Simulation summary

crystal	symmetry	system	theory	remark	result	experiment
tin platinum telluride SnPtTe4	P2/m	+2.4% uniaxial deformation along [010], cell otherwise fixed	PBEsol	-	mean distance to the nearest neighbour 2.770 Å; shortest distance from Te to its first shell of neighbours 2.718 Å; longest distance from Te to its first shell of neighbours 3.013 Å	-
ordered Si0.5Ge0.25Sn0.25	R3m	-1.5% axial strain in the [11-20] direction	GFN1-xTB (tight binding)	-	volume 24.4 Å³/atom	-
Cl1 I2 K3	P-3m1	under biaxial strain of +2.4% in the (11-20) plane, other dimensions fixed	PBEsol	without LO-TO splitting	highest zone-center phonon frequency 143 cm-1	-
GeO2 (germanium oxide)	Pna21	-	PBE	doubtful	mean distance to the nearest neighbour 1.765 Å; lattice constant b 7.262 Å; mean distance from the Ge site to its 4 nearest neighbours 1.768 Å	-
magnetite (ferrosoferric oxide)	-	under biaxial strain of -0.8% in the (001) plane	PBEsol	-	net magnetic moment 0.57 μB/atom	unstrained Fe3O4 (magnetite, Fd-3m): saturation moment per atom 0.57 μB (approximate value)
sodium silver selenide NaAgSe	P4/nmm	-	WC	-	lowest optical phonon at the zone centre (negative if imaginary) 55.13 cm⁻¹	-
Al2PAs	Cm	+0.8% biaxial strain in the (001) plane	PBE	-	longest distance from P to its first shell of neighbours 2.415 Å; strain normal to the (001) plane -0.400 %	-
Hf2FeRh5B2	P4/mbm	-	PBE	-	lattice constant a 9.115 Å; lattice constant c 3.236 Å	-
ordered Mg0.5Zn0.5Li3	P4/mmm	same cell size and shape as MgAg6Zn	r2SCAN	-	density of states within about 0.2 eV of the Fermi level 0.372 states/eV per atom	-
vanadium tin sulfide VSnS4	P-3m1	-	vdW-DF	without LO-TO splitting	highest zone-center phonon frequency 354 cm-1	-
ordered Ga0.5Al0.5As0.5Sb0.5	Pmm2	-	PW91	-	volume 26.7 Å³/atom	-
B20 iron monosilicide	-	-3% axial strain in the [001] direction	PBEsol	doubtful: the gap is so narrow that the bands may be crossed or inverted	computed band gap 0.08 eV	unstrained FeSi (cubic, P213): band gap 0.06 eV (approximate, below 100 K; gap closes at higher temperature)
SrPbTi2O6	I4mm	-	PW91	-	computed smallest direct gap 2.103 eV	-
hexagonal close-packed platinum	-	under biaxial strain of +3% in the (0001) plane	PBEsol	-	strain normal to the (0001) plane -3.554 %	-
intermetallic RuNiAl2	P4mm	+1% axial strain in the [001] direction	TPSS	-	density of states within about 0.4 eV of the Fermi level 0.457 states/eV per atom; energy relative to the unstrained cell 0.990 meV/atom; uniaxial stress, positive in tension 2.554 GPa	-
PtAu	R-3m	-	PET-MAD-S 1.6 (machine-learned potential)	-	bulk modulus 183 GPa	-